Computed values

r2SCAN, initial state alone run on Nb2NO6F (Cm), element: O finished: mean initial-state estimate of the O 1s binding energy = 528.09 eV, range of the initial-state estimates of O 1s over the sites = 6.22 eV